Computed values

S in P3121, Bi substituting for S, 1 in 27 / HSE06@PBE / theoretical gap between filled and empty levels: 1.564 eV / net spin moment of the cell: 1 μB / largest spin moment on one atom: 0.275 μB
TiMoN₂ in P6̄m2, (112̄0) surface plane, 7.2 Å film / PET-MAD-S 1.6 (machine-learned potential) / surface energy: 2.3 J/m2
FeCo₂Pt₃ in C2/m / PET-OMat-S (machine-learned potential) / lowest optical phonon at the zone centre (negative if imaginary): 84.10 cm⁻¹
VMoS2Se2 in P-6m2, neutral Mo vacancy, 24-atom cell / PBE+D3(BJ) / density of states within about 0.4 eV of the Fermi level: 0.647 states/eV per atom / spin polarisation near the Fermi level: 4.61 % / net spin moment of the cell: 4.578 μB / largest spin moment on one atom: 0.739 μB
EuGaAl2As in P3m1, (11-20) surface, 6.3 Å film / DFT-PBEsol / work function: 3.9 eV
InGa6As2Sb5 in R3m / r2SCAN+D3(BJ)-ATM / density of states within about 0.4 eV of the Fermi level: 0.037 states/eV per atom
ordered Cd₀.₂₅Mg₀.₇₅F₂ in C2/m, O at the F position (O_F) (site 3 of 3), 6.25% O / DFT (r2SCAN) (remark: doubtful) / largest spin moment on one atom: 0.751 μB
SiC in P3m1, neutral H interstitial defect (Hᵢ), 40-atom cell / DFT (r2SCAN) / largest shift of a host atom: 0.137 Å
Ga₃P₂Sb in Imm2, (010) surface plane, 18.2 Å film / RPBE / surface energy: 0.6 J/m2
Al3SbAs2 in Cmc21 / PET-MAD-S 1.6 (machine-learned potential) / shear modulus (Hill average): 35.55 GPa / Young's modulus (Hill average): 89.53 GPa / highest zone-centre vibration of the computed cell: 353.0 cm⁻¹ / energy of mixing from AlSb and AlAs in the P63mc structure: 20.24 meV/atom
CdZn2S2Se in I-4m2, (100) surface, 7.9 Å film / DFT (LDA) (remark: doubtful: it includes the strain energy of another functional's geometry) / surface energy: 0.5 J/m2
Li₂SiO₃ in Cmc2₁, Cd at the Li position (Cd_Li), 1 in 12 / DFT (r2SCAN) / lattice constant a: 9.509 Å / lattice constant b: 5.486 Å / lattice constant c: 4.740 Å / mean distance from the doped site to its 4 nearest neighbours: 2.355 Å / change in volume per atom: 5.669 %
ordered SnSi₁.₅Ge₀.₅C₂ in Cm, P at the C position (P_C) (site 3 of 4), 1 in 12 / DFT (r2SCAN) / lattice constant a: 6.016 Å / lattice constant b: 3.472 Å / lattice constant c: 14.51 Å / mean distance from the doped site to its 4 nearest neighbours: 2.380 Å / change in volume per atom: 3.604 %
ordered CdSe₀.₅Te₀.₅ in P4̄m2 / PW91 / theoretical widest gap near the Fermi level: 0.640 eV / theoretical gap between filled and empty levels: 0.640 eV
Hf₃Si₃P₈ in Imm2, Ta at the Hf position (Ta_Hf) (site 1 of 2), 1 in 6 / PET-OMAD-S (machine-learned potential) / substitution energy: 0.8 eV
InBi in P6₃/mmc, (101̄0) surface plane, 14.4 Å film / DFT-PBEsol / density of states within about 0.2 eV of the Fermi level: 0.557 states/eV per atom
GaAl₂N₃ in Cm, neutral Al vacancy (V_Al) (site 4 of 4), 36-atom cell / DFT-PBEsol / largest spin moment on one atom: 0.454 μB
ordered Cd₀.₂Zn₀.₈S in R3m, (112̄0) surface plane, 7.7 Å film / DFT-PBEsol / surface energy: 0.4 J/m2
Ni₂PSbS₂ in P2₁ / DFT-PBE / theoretical band gap: 0.0 eV
ordered Cd₀.₇₅Zn₀.₂₅Se in Cm, (010) surface plane, 4.2 Å film / rSCAN / ionization energy: 6.2 eV
Sr₂CuO₃ in Immm, (100) surface plane, 7.1 Å film / DFT-PBE / work function: 2.6 eV
Be₄NiSi in F4̄3m, Ge at the Si position (Ge_Si), 1 in 8 / DFT-PBE (remark: doubtful) / density of states within about 0.4 eV of the Fermi level: 0.243 states/eV per atom
RbC₈ in P6/mmm, (101̄0) surface plane, 12.9 Å film / DFT-PBE / mean distance to the nearest neighbour: 1.625 Å / distance between the film's outermost nuclei: 13.87 Å / shortest distance between two atoms: 1.433 Å
CuRh₂S₄ in I4₁/amd, neutral S vacancy (V_S), 28-atom cell / DFT-PBEsol / mean outward shift of the defect site's first shell of neighbours: 0.141 Å / largest shift of a host atom: 0.463 Å
SrFCl in P6₃/mmc, (112̄0) surface plane, 4.1 Å film / PBE+D3 (remark: doubtful: it includes the strain energy of another functional's geometry) / surface energy: 0.6 J/m2
InGaAs2 in P3m1, (11-20) surface, 8.4 Å film / PBE+D3 / theoretical smallest direct gap: 1.130 eV; vs observed: bulk Ga0.5In0.5As (alloy, F-43m): band gap 0.81 eV
PbSnSeTe in R3m, Sb at the Sn position (Sb_Sn), 1 in 7 / DFT-PBE / lattice constant a: 4.458 Å / lattice constant c: 22.23 Å / mean distance from the doped site to its 6 nearest neighbours: 3.058 Å
TiVO4 in Cmmm, (010) surface, 6.5 Å film / RPBE / work function: 5.0 eV
Al₃InGa₂N₆ in P1, neutral N vacancy (V_N) (site 4 of 6), 36-atom cell / DFT-PBE / mean outward shift of the defect site's first shell of neighbours: -0.060 Å / largest shift of a host atom: 0.217 Å
Ni₂GaBi in Pmn2₁, (100) surface plane, 8.1 Å film / DFT-PBE / surface energy: 0.9 J/m2
rocksalt SnAs, (001) surface plane, 11.4 Å film / DFT-PBE / work function: 4.5 eV
Cu in Fm3̄m, (110) surface plane, 5.1 Å film / PBEsol+D3(BJ) / density of states within about 0.2 eV of the Fermi level: 0.349 states/eV per atom